Computed values

At the DFT (r2SCAN) level, As2 Bi24 O41 (P222) shows a clamped-ion dielectric permittivity ε(∞) of 5.50, a lowest optic-mode frequency ω_opt,min of 22 cm⁻¹ and a maximum phonon frequency ω_max at Γ (with NAC) of 784 cm⁻¹.

According to r2SCANh, terbium silver telluride (TbAgTe2) (P-421m) has a clamped-ion dielectric permittivity ε(∞) of 9.00, a wavenumber of the lowest optical phonon at the Γ point of 40 cm⁻¹ and a maximum phonon frequency ω_max at Γ (with NAC) of 168 cm⁻¹.

According to r2SCANh, ZrCuSiAs-type LaZnAsO (P4/nmm) has a clamped-ion dielectric permittivity ε(∞) of 8.28, a wavenumber of the lowest optical phonon at the Γ point of 60 cm⁻¹ and a maximum phonon frequency ω_max at Γ (with NAC) of 540 cm⁻¹.

At the HSE06, on the structure from r2SCAN+U level, lanthanum molybdenum oxide (La3MoO6) (R-3) shows a clamped-ion dielectric permittivity ε(∞) of 4.16.